Simulation summary

With DFT (LDA), we obtain for Pt2GeSi (0 1 0) (space group P2_1/m) (3.7-Å-thick slab) (remark: doubtful: it includes the strain energy of another functional's geometry) a surface energy of 1.24 J/m².
Calculations on Ta2Se (1 0 0) (space group P4/nmm) (6.7-Å-thick slab) with rev-vdW-DF2 (remark: doubtful: it includes the strain energy of another functional's geometry) yield a surface energy of 2.03 J/m².